{"formula": "cubic LuNiSb(110) deposited on hexagonal boron nitride (0001)", "xc": "r²SCAN+rVV10 with HSE06 band edges", "valence offset (film less substrate) [eV]": 3.70, "conduction offset (film less substrate) [eV]": -1.47}
{"formula": "orthorhombic yttrium fluoride (010) deposited on orthorhombic antimony trisulfide (100)", "xc": "r²SCAN+rVV10 with HSE06 band edges", "valence offset (film less substrate) [eV]": -4.49, "conduction offset (film less substrate) [eV]": 4.04}
{"formula": "anti-Ruddlesden–Popper Ca₄Bi₂O(001) deposited on rhombohedral MgAl₂Se₄(0001), coincidence cell 2", "xc": "r²SCAN+rVV10 with HSE06 band edges", "valence offset (film less substrate) [eV]": 1.90, "conduction offset (film less substrate) [eV]": 0.865}
{"formula": "cubic titanium cobalt antimonide (110) deposited on skutterudite iridium triarsenide (110)", "xc": "r²SCAN+rVV10 with HSE06 band edges", "valence offset (film less substrate) [eV]": -1.25, "conduction offset (film less substrate) [eV]": -0.576}
{"formula": "trigonal CaCd₂P₂(101̄1) deposited on cubic silicon(111), coincidence cell 3", "xc": "r²SCAN+rVV10 with HSE06 band edges", "valence offset (film less substrate) [eV]": -0.211, "conduction offset (film less substrate) [eV]": 0.292}
{"formula": "cubic germanium telluride (110) deposited on orthorhombic Sr₂SnS₄(010), coincidence cell 2", "xc": "r²SCAN+rVV10 with HSE06 band edges", "valence offset (film less substrate) [eV]": 1.67, "conduction offset (film less substrate) [eV]": -1.64}
{"formula": "c-BN(110) deposited on cubic zirconia(111), coincidence cell 2", "xc": "r²SCAN+rVV10 with HSE06 band edges", "valence offset (film less substrate) [eV]": 0.893, "conduction offset (film less substrate) [eV]": 1.69}
{"formula": "orthorhombic AlInN₂(110) [wurtzite (10-10)] deposited on monoclinic hafnium oxide (101̄)", "xc": "r²SCAN+rVV10 with HSE06 band edges", "valence offset (film less substrate) [eV]": 1.02, "conduction offset (film less substrate) [eV]": -2.13}
{"formula": "P63/mmc K3P(0001) on Fd-3m MgAl2O4(111), fit 2", "xc": "r²SCAN+rVV10 with HSE06 band edges", "valence offset (film less substrate) [eV]": 1.26, "conduction offset (film less substrate) [eV]": -5.14}
{"formula": "scheelite calcium tungstate (112) deposited on rhombohedral barium hexafluoronickelate(IV) (101̄0)", "xc": "r²SCAN+rVV10 with HSE06 band edges", "valence offset (film less substrate) [eV]": 2.18, "conduction offset (film less substrate) [eV]": 3.78}
{"formula": "cubic yttrium oxide (110) deposited on rhombohedral indium monoselenide (0001)", "xc": "r²SCAN+rVV10 with HSE06 band edges", "valence offset (film less substrate) [eV]": -0.630, "conduction offset (film less substrate) [eV]": 3.92}
{"formula": "cubic indium arsenide (110) deposited on tetragonal copper gallium diselenide (101)", "xc": "r²SCAN+rVV10 with HSE06 band edges", "valence offset (film less substrate) [eV]": 0.249, "conduction offset (film less substrate) [eV]": -0.824}
{"formula": "rhombohedral RbDyO₂(101̄4) deposited on tetragonal copper gallium sulfide (110)", "xc": "r²SCAN+rVV10 with HSE06 band edges", "remark": "4f levels left out", "valence offset (film less substrate) [eV]": -0.863, "conduction offset (film less substrate) [eV]": 1.99}
{"formula": "Fm-3m Cs2PtCl6(110) on P21/m HfS3(001)", "xc": "r²SCAN+rVV10 with HSE06 band edges", "valence offset (film less substrate) [eV]": -1.17, "conduction offset (film less substrate) [eV]": 0.0510}
{"formula": "orthorhombic HfGeTe₄(010) deposited on orthorhombic silver(III) oxide (110)", "xc": "r²SCAN+rVV10 with HSE06 band edges", "valence offset (film less substrate) [eV]": 1.62, "conduction offset (film less substrate) [eV]": 0.572}
{"formula": "rhombohedral GST124(0001) deposited on cubic manganese sulfide (100)", "xc": "r²SCAN+rVV10 with HSE06 band edges", "valence offset (film less substrate) [eV]": 0.589, "conduction offset (film less substrate) [eV]": -2.00}
{"formula": "tetragonal praseodymium oxyiodide (001) deposited on rock-salt magnesium oxide (100)", "xc": "r²SCAN+rVV10 with HSE06 band edges", "remark": "4f levels left out", "valence offset (film less substrate) [eV]": -0.580, "conduction offset (film less substrate) [eV]": -2.95}
{"formula": "cubic magnesium stannide (110) deposited on rhombohedral Ba₃Nb₂O₈(011̄2)", "xc": "r²SCAN+rVV10 with HSE06 band edges", "valence offset (film less substrate) [eV]": 4.38, "conduction offset (film less substrate) [eV]": -1.76}
{"formula": "trigonal titanium disulfide (0001) deposited on tetragonal AlGaAs₂(001) [zincblende (100)]", "xc": "r²SCAN+rVV10 with HSE06 band edges", "valence offset (film less substrate) [eV]": -0.0881, "conduction offset (film less substrate) [eV]": -1.22}
{"formula": "cubic holmium oxide (100) deposited on monoclinic tantalum oxynitride (100)", "xc": "r²SCAN+rVV10 with HSE06 band edges", "remark": "4f levels left out", "valence offset (film less substrate) [eV]": -0.129, "conduction offset (film less substrate) [eV]": 2.33}
{"formula": "orthorhombic magnesium germanium nitride (120) deposited on monoclinic bismuth vanadate (111̄)", "xc": "r²SCAN+rVV10 with HSE06 band edges", "valence offset (film less substrate) [eV]": 0.419, "conduction offset (film less substrate) [eV]": 1.45}
{"formula": "rhombohedral aluminum fluoride (101̄1) deposited on tetragonal Ca₃BN₃(110)", "xc": "r²SCAN+rVV10 with HSE06 band edges", "valence offset (film less substrate) [eV]": -6.00, "conduction offset (film less substrate) [eV]": 3.46}
{"formula": "P63/mmc BN(0001) on P-3m1 CaMg2Sb2(0001), fit 2", "xc": "r²SCAN+rVV10 with HSE06 band edges", "valence offset (film less substrate) [eV]": -3.79, "conduction offset (film less substrate) [eV]": 0.557}
{"formula": "Fm-3m MgO(100) on P63/mmc Li3As(10-11)", "xc": "r²SCAN+rVV10 with HSE06 band edges", "valence offset (film less substrate) [eV]": -3.32, "conduction offset (film less substrate) [eV]": 2.29}